Simulation summary

detailed balance with unit sticking on r2SCAN+rVV10//rev-vdW-DF2 predicts that ZrBr4 on aluminum-terminated D0₂₃-structured ZrAl3(110) (remark: the same calculation in rev-vdW-DF2 missed its lab check on binding energies) has a common logarithm of the desorption rate coefficient k_des in s⁻¹ at 200 °C of -10.0, a common logarithm of the desorption rate coefficient k_des in s⁻¹ at 300 °C of -5.2 and a common logarithm of the desorption rate coefficient k_des in s⁻¹ at 400 °C of -1.9. detailed balance with unit sticking on r2SCAN+rVV10//rev-vdW-DF2 gives AlH2(EtCp) adsorbed on Al-terminated NiAl(100) (remark: the same calculation in rev-vdW-DF2 missed its lab check on binding energies; an adsorbate's ring lies on the surface, and has nearly left its metal) a common logarithm of the desorption rate coefficient k_des in s⁻¹ at 200 °C of -19.9, a common logarithm of the desorption rate coefficient k_des in s⁻¹ at 300 °C of -12.8 and a common logarithm of the desorption rate coefficient k_des in s⁻¹ at 400 °C of -7.9. detailed balance with unit sticking on rev-vdW-DF2 gives CH3F adsorbed on the Al-terminated Ni2Al3(10-11) surface (remark: this method missed its lab check on binding energies) a common logarithm of the desorption rate coefficient k_des in s⁻¹ at 200 °C of 11.4, a common logarithm of the desorption rate coefficient k_des in s⁻¹ at 300 °C of 11.8 and a common logarithm of the desorption rate coefficient k_des in s⁻¹ at 400 °C of 12.1. detailed balance with unit sticking on r2SCAN+rVV10//rev-vdW-DF2 predicts that SiH3F* on NiSi(010) (Ni/Si termination, cell with b < a < c) (remark: the same calculation in rev-vdW-DF2 missed its lab check on binding energies) has a common logarithm of the desorption rate coefficient k_des in s⁻¹ at 200 °C of 5.1, a common logarithm of the desorption rate coefficient k_des in s⁻¹ at 300 °C of 7.1 and a common logarithm of the desorption rate coefficient k_des in s⁻¹ at 400 °C of 8.5.